First-principles data

Task: estimate the DFT (PBEsol) result for orthorhombic Ce2HfO6 (Immm) (ε_[100] = +1%, uniaxial).
Answer: hole mass (harmonic mean over directions) 1.542 m_e, energy relative to the unstrained cell 0.694 meV/atom and uniaxial stress, positive in tension 2.009 GPa

Q: What does PET-OMat-S (machine-learned potential) give for orthorhombic Au4PdIn2Sn (Pmm2)?
A: The volume is 20.8 Å³ per atom.

Q: What does DFT (PBEsol) give for monoclinic MoTi7N8 (P2/m)?
A: The density of states within about 0.4 eV of the Fermi level is 0.419 states/eV per atom.

Q: What does HSE06@PBE give for monoclinic InGaAl2N4 (Pm) ((010)-plane biaxial strain: +2.25%)?
A: The calculated smallest direct gap is 2.500 eV.